Simulation summary

Si monovacancy near the interface between SiO2 and Si(110), 1.0 Å into the Si from interface 1, at a site bonded to 1 O + 3 Si / HSE06 (remark: one site in one model; includes a wider rearrangement of the stack; this method missed its lab check) / effective correlation energy U (negative for negative-U behavior), charge state 0: 1.01 eV / effective correlation energy U (negative for negative-U behavior), charge state -1: 0.41 eV
the aqueous half-reaction [Ce(H2O)9]⁴⁺ + e⁻ ⇌ [Ce(H2O)8]³⁺ + H2O / PBE0-D3(BJ)/SMD//B3LYP-D4 with 12 explicit outer waters (remark: the method's mean absolute error on like measurements is 0.19 V) / E°_red (vs. SHE): 2.32 V